DFT results

Crystal; Space group; Case; Functional; 50% thermal conductivity accumulation frequency [cm⁻¹]; 90% thermal conductivity accumulation frequency [cm⁻¹]
Sr3MnN3; Cmcm; at 300 K; r²SCAN; 50; 150
ZnGa2O4; Imma; at 300 K; r²SCAN; 67; 166
AlCr5S8; F-43m; T = 600 K; r²SCAN; 58; 145
monoclinic Ga2S3; Cc; T = 300 K; r²SCAN; 48; 94
AgAsIn2Te2; I-4m2; T = 300 K; r²SCAN+rVV10; 31; 78
RbAgThSe3; Cmcm; at 300 K; r²SCAN+rVV10; 33; 76
FeKS2; C2/c; T = 300 K; r²SCAN; 79; 219
BeP2; P21/c; T = 300 K; r²SCAN; 92; 175
SnGeVO6; P42nm; at 300 K; r²SCAN+U; 90; 243
Ti3VN4; Pm-3m; at 300 K; r²SCAN; 149; 198
wollastonite (CaO3Si); P-1; T = 300 K; r²SCAN; 71; 218
MgCdSe2; P-4m2; at 300 K; r²SCAN+rVV10; 35; 83
CoGeMn2; Imm2; T = 600 K; r²SCAN; 99; 201
O2Sm2Te; I4/mmm; T = 600 K; r²SCAN; 81; 412
LaNiO6RuSr; Pc; T = 600 K; r²SCAN+U; 51; 183
Cr3Mg2ScSe8; R-3m; T = 600 K; r²SCAN; 42; 99